First-principles data

Ga₈Rh₂Co in C2/m, monoclinic was studied in r2SCAN, where its unscreened plasma energy of free electrons equals 4.44 eV, its least unscreened plasma energy over polarisations equals 3.46 eV, its lowest plasmon equals 15.33 eV, its sunlight absorbed by an opaque piece equals 45 %, its daylight through a 10 nm film equals 22 % and its width of hyperbolic range equals 0.00 eV.

Within r2SCAN+U, Mn₃Cr₂VP₆O₂₄ in P1, triclinic is found to have a magnetisation of 0.11 T.

Within r2SCAN, dinickel trisulfide in R3̄c, rhombohedral is found to have a mean interband ε2 from 800 to 2500 nm of 45.

C₄H₁₈CaCl₂O₈ in C2/c, monoclinic was studied in r2SCAN+rVV10, where its electrons per atom (filled shells, Cl 3p) equals 5.6 and its band centre from the valence band top (filled shells, Cl 3p) equals -0.81 eV.

Within r2SCAN, PtCu₂Y₂Ra₃O₁₀ in C2/m, monoclinic is found to have a volume of 14.9 Å³/atom.

Mg₄TeSe₃ in R3m, rhombohedral was studied in r2SCAN+rVV10, where its electron mass (in the ab plane) equals 0.22 m_e and its electron mass (along c) equals 0.22 m_e.

Ga₃Rh in P4₂/mnm, tetragonal was studied in r2SCAN, where its colour CIELAB (L*) equals 77, its colour CIELAB (a*) equals -3, its colour CIELAB (b*) equals -1 and its colour CIELAB (C*) equals 3.

AgPdMg₄ in P4/mmm, tetragonal was studied in r2SCAN, where its unscreened plasma energy of free electrons equals 6.87 eV, its least unscreened plasma energy over polarisations equals 5.67 eV, its lowest plasmon equals 10.25 eV, its plasmonic quality −ε1/ε2 at 633 nm equals 0.48, its sunlight absorbed by an opaque piece equals 24 % and its daylight through a 10 nm film equals 23 %.

PdZr₃Sc₃Te₂ in P6̄2m, hexagonal was studied in r2SCAN, where its states at Fermi level with spin-orbit coupling equals 0.95 per eV per atom.

Np₂CrCl₈ in C2/m, monoclinic was studied in HSE06, where its sizes of the largest moments within atomic spheres (Np) equals 3.68 μB and its sizes of the largest moments within atomic spheres (Cr) equals 3.46 μB.

Cr₂GaYSr₂O₇ in Ima2, orthorhombic was studied in r2SCAN+U, where its bulk over shear modulus equals 1.63, its longitudinal sound speed equals 6.17 km/s, its transverse sound speed equals 3.59 km/s, its mean sound speed equals 3.98 km/s, its Debye temperature equals 500 K and its minimum lattice thermal conductivity equals 1.3 W/(m K).

Within r2SCAN, Au₄Sb in Imma, orthorhombic is found to have a width of hyperbolic range of 0.00 eV and a mean interband ε2 from 800 to 2500 nm of 49.

Within r2SCAN, europium trifluoride in P3̄m1, trigonal is found to have a computed band gap of 0.67 eV.

Within r2SCAN, Zr6Zn23Si in Fm-3m is found to have a states at the Fermi level of 0.24 per eV per atom.

CuCo₂Hf₂ in Immm, orthorhombic was studied in r2SCAN, where its plasma frequency equals 3.49 eV, its rms Fermi velocity equals 3.26 ×10⁵ m/s, its resistivity times mean free path equals 14.6 ×10⁻¹⁶ Ω m², its lowest plasma frequency equals 2.84 eV, its highest plasma frequency equals 4.39 eV and its resistivity times mean free path along best axis equals 10.1 ×10⁻¹⁶ Ω m².

Within r2SCAN+rVV10, La₄PSeS₂ in P2/m, monoclinic is found to have a reflectance (450 nm) of 22 %, a reflectance (550 nm) of 11 %, a reflectance (633 nm) of 12 % and a reflectance (650 nm) of 18 %.

Within r2SCAN, Ga₂Ni₄Y₂La in C2/m, monoclinic is found to have an electrons per atom (filled shells, Ni 3d) of 8.9, a band centre from the Fermi level (filled shells, Ni 3d) of -1.99 eV, an electrons per atom (filled shells, Ga 4s) of 1.2, a band centre from the Fermi level (filled shells, Ga 4s) of -7.08 eV, an electrons per atom (filled shells, Ga 4p) of 2.6 and a band centre from the Fermi level (filled shells, Ga 4p) of -2.73 eV.

PtPdCo₂Si₂ in P4mm, tetragonal was studied in r2SCAN, where its mean Bader charge (Co) equals -0.30 e, its mean Bader charge (Pd) equals -0.29 e, its mean Bader charge (Pt) equals -0.79 e and its mean Bader charge (Si) equals 0.84 e.

Within r2SCAN, zircon-type tantalum orthoborate is found to have a hole mass (in the ab plane) of 1.6 m_e and a hole mass (along c) of 4.6 m_e.

Rb2InTiCl6 in P21/c was studied in r2SCAN+U+rVV10, where its magnetisation equals 0.039 T.

Within r2SCAN+rVV10, RbLiLa2S4 in Cmcm is found to have a mean Bader charge (Rb) of 0.82 e, a mean Bader charge (Li) of 0.87 e, a mean Bader charge (La) of 1.91 e and a mean Bader charge (S) of -1.38 e.

NiSr₃TlO₆ in C2/c, monoclinic was studied in r2SCAN+U, where its computed band gap equals 0.92 eV.

HgCaNa₂F₈ in P2/m, monoclinic was studied in r2SCAN, where its nearest neighbours (Hg–F) equals 2.08 Å, its nearest neighbours (Ca–F) equals 2.28 Å and its nearest neighbours (Na–F) equals 2.30 Å.

Within r2SCAN+U, Mn₂Cs₃O₄ in P2₁/c, monoclinic is found to have a mean Bader charge (Cs) of 0.81 e, a mean Bader charge (Mn) of 1.48 e and a mean Bader charge (O) of -1.35 e.